First-principles data

r2SCAN predicts that monoclinic Ru1 Sn2 Y2 (C2/m) has a real part of the dielectric constant at a wavelength of 633 nm of 2.0 and an imaginary relative permittivity (2nk) at 633 nm of 17.
r2SCAN predicts that PdPt3In (Pnma) has a real part of the dielectric constant at a wavelength of 633 nm of -7.0 and an imaginary relative permittivity (2nk) at 633 nm of 23.
r2SCAN+U predicts that Ba2V2O5 (P4/mmm) has a real part of the dielectric constant at a wavelength of 633 nm of 4.4 and an imaginary relative permittivity (2nk) at 633 nm of 0.54.
r2SCAN predicts that Y3Mg3PdCu2 (P-62m) has a real part of the dielectric constant at a wavelength of 633 nm of -10 and an imaginary relative permittivity (2nk) at 633 nm of 18.
r2SCAN gives TiCuGeSi (P4/nmm) a real part of the dielectric constant at a wavelength of 633 nm of 1.8 and an imaginary relative permittivity (2nk) at 633 nm of 23.
r2SCAN gives rhombohedral F3 Nb2 O3 (R-3m) a real part of the dielectric constant at a wavelength of 633 nm of 0.55 and an imaginary relative permittivity (2nk) at 633 nm of 0.17.
r2SCAN predicts that Ba5Ga2Al3Ge (P-6m2) has a real part of the dielectric constant at a wavelength of 633 nm of 3.3 and an imaginary relative permittivity (2nk) at 633 nm of 20.
r2SCAN predicts that cubic Ga1 Ni2 Zn1 (Fm-3m) has a real part of the dielectric constant at a wavelength of 633 nm of -4.7 and an imaginary relative permittivity (2nk) at 633 nm of 10.
r2SCAN predicts that cubic Pt1 Sn1 V6 (Pm-3) has a real part of the dielectric constant at a wavelength of 633 nm of -2.5 and an imaginary relative permittivity (2nk) at 633 nm of 33.
r2SCAN gives hexagonal Ag5 Au1 (P-62m) a real part of the dielectric constant at a wavelength of 633 nm of -17 and an imaginary relative permittivity (2nk) at 633 nm of 3.3.
r2SCAN predicts that tetragonal Pd1 Sb2 Y1 (P4/nmm) has a real part of the dielectric constant at a wavelength of 633 nm of -5.0 and an imaginary relative permittivity (2nk) at 633 nm of 9.6.
r2SCAN gives monoclinic Au6 Ga1 Zn2 (C2/m) a real part of the dielectric constant at a wavelength of 633 nm of -18 and an imaginary relative permittivity (2nk) at 633 nm of 12.
r2SCAN predicts that monoclinic Au1 O2 Pd1 (C2/m) has a real part of the dielectric constant at a wavelength of 633 nm of 6.5 and an imaginary relative permittivity (2nk) at 633 nm of 12.
r2SCAN gives rhombohedral La3 Pt2 Rh7 (R-3m) a real part of the dielectric constant at a wavelength of 633 nm of -8.6 and an imaginary relative permittivity (2nk) at 633 nm of 27.
r2SCAN gives CaYRh4Sn2 (P-6m2) a real part of the dielectric constant at a wavelength of 633 nm of -5.2 and an imaginary relative permittivity (2nk) at 633 nm of 15.
r2SCAN gives tetragonal Cu2 Ga2 Ir1 Ni1 Ti2 (P-4m2) a real part of the dielectric constant at a wavelength of 633 nm of 7.2 and an imaginary relative permittivity (2nk) at 633 nm of 23.
r2SCAN gives cubic B12 Np1 (Fm-3m) a real part of the dielectric constant at a wavelength of 633 nm of 10 and an imaginary relative permittivity (2nk) at 633 nm of 17.
r2SCAN predicts that orthorhombic Ca1 Cu6 Pd6 (Immm) has a real part of the dielectric constant at a wavelength of 633 nm of -5.5 and an imaginary relative permittivity (2nk) at 633 nm of 18.
r2SCAN predicts that FeNi2Al3 (P4/mmm) has a real part of the dielectric constant at a wavelength of 633 nm of -2.9 and an imaginary relative permittivity (2nk) at 633 nm of 15.
r2SCAN predicts that Ru4Al3Si (R-3m) has a real part of the dielectric constant at a wavelength of 633 nm of -0.36 and an imaginary relative permittivity (2nk) at 633 nm of 3.2.
r2SCAN predicts that orthorhombic Al1 Nb2 Ni2 (Cmmm) has a real part of the dielectric constant at a wavelength of 633 nm of 3.8 and an imaginary relative permittivity (2nk) at 633 nm of 27.
r2SCAN gives hexagonal As1 Pt1 Sm1 (P6_3/mmc) a real part of the dielectric constant at a wavelength of 633 nm of 5.7 and an imaginary relative permittivity (2nk) at 633 nm of 15.
r2SCAN predicts that tetragonal Ru5 Y1 Zr4 (P4/mmm) has a real part of the dielectric constant at a wavelength of 633 nm of 1.8 and an imaginary relative permittivity (2nk) at 633 nm of 22.
r2SCAN predicts that Ba3Pd2Zn9 (Immm) has a real part of the dielectric constant at a wavelength of 633 nm of -9.7 and an imaginary relative permittivity (2nk) at 633 nm of 15.
r2SCAN gives cubic Pd4 Sn12 Y1 (Im-3) a real part of the dielectric constant at a wavelength of 633 nm of -9.1 and an imaginary relative permittivity (2nk) at 633 nm of 31.
r2SCAN gives hexagonal Ir3 La1 Si2 (P6/mmm) a real part of the dielectric constant at a wavelength of 633 nm of 1.7 and an imaginary relative permittivity (2nk) at 633 nm of 17.
r2SCAN gives rhombohedral Co3 Ni3 Se8 (R-3m) a real part of the dielectric constant at a wavelength of 633 nm of 1.8 and an imaginary relative permittivity (2nk) at 633 nm of 19.
r2SCAN gives monoclinic Au4 Cu3 Mg2 (C2/m) a real part of the dielectric constant at a wavelength of 633 nm of -15 and an imaginary relative permittivity (2nk) at 633 nm of 6.0.
r2SCAN predicts that β-Ti6Sn5 has a real part of the dielectric constant at a wavelength of 633 nm of 2.1 and an imaginary relative permittivity (2nk) at 633 nm of 17.
r2SCAN gives cubic O6 Re1 Sr2 Yb1 (Fm-3m) a real part of the dielectric constant at a wavelength of 633 nm of 2.8 and an imaginary relative permittivity (2nk) at 633 nm of 1.2.
r2SCAN gives tetragonal Ge1 Ru5 Si2 Y2 (P4/mbm) a real part of the dielectric constant at a wavelength of 633 nm of 9.6 and an imaginary relative permittivity (2nk) at 633 nm of 16.
r2SCAN predicts that Ba3Sn2Ge4 (C2/m) has a real part of the dielectric constant at a wavelength of 633 nm of 13 and an imaginary relative permittivity (2nk) at 633 nm of 18.